{"formula": "α-cristobalite SiO2(101) surface with 4.9 single silanol groups/nm²", "case": "reaction O-Sn(NMe2)3* + H2S → O-Sn(NMe2)2(SH)* + HNMe2 (co-reactant's ligand exchange; following O-H* + Sn(NMe2)4 → O-Sn(NMe2)3* + HNMe2; the grafted Sn is bonded to one O of the surface), A_cell = 1.63 nm²", "xc": "transition-state theory on r2SCAN+rVV10", "remark": "this method missed its lab check on barriers", "log10 of the pseudo-first-order rate constant (s⁻¹) for reaction of a free site with the gas at 1 Torr and 100 °C": 5.0, "log10 of the pseudo-first-order rate constant (s⁻¹) for reaction of a free site with the gas at 1 Torr and 200 °C": 4.2, "log10 of the pseudo-first-order rate constant (s⁻¹) for reaction of a free site with the gas at 1 Torr and 300 °C": 3.7, "log10 of the pseudo-first-order rate constant (s⁻¹) for reaction of a free site with the gas at 1 Torr and 400 °C": 3.4, "decimal log of the rate constant in s⁻¹ for passing the barrier from an intermediate at 100 °C": 9.3, "decimal log of the rate constant in s⁻¹ for passing the barrier from an intermediate at 200 °C": 10.0}